{"formula": "Zr5FeSb3", "sg": "P63/mcm", "case": "Pb atom occupying a Sb lattice site, 1 in every 12 substituted", "xc": "PBEsol", "length of lattice vector a [Å]": 8.554, "lattice constant c [Å]": 5.734, "average of the 13 shortest interatomic distances from the doping site [Å]": 3.191, "ΔV_atom/V_atom [%]": 0.465}
{"formula": "InAl3N3As", "sg": "Pm", "xc": "HSE06", "electronic density of states near the Fermi level (within about 0.4 eV) [states/eV per atom]": 0.027}